With r²SCAN ΔSCF, we obtain for a substitutional Pt atom complexed with the vacancy in diamond cubic silicon (Fd3̄m, no. 227) (charge -2, atom: Si with 3 Si at 2.37 to 2.46 Å and 1 Pt at 2.56 Å, 2.0 Å from the defect) (remark: such values missed their lab check; one k-point can split like atoms by about 0.3 eV; the frozen core may make Si's shifts 10 to 20% too large) a Si 2p binding energy shift with respect to the pristine bulk of -0.53 eV, an initial-state component of the silicon 2p XPS chemical shift, referenced to the defect-free host of -0.36 eV and a final-state relaxation contribution to the Si 2p BE shift from the perfect-lattice value of -0.17 eV.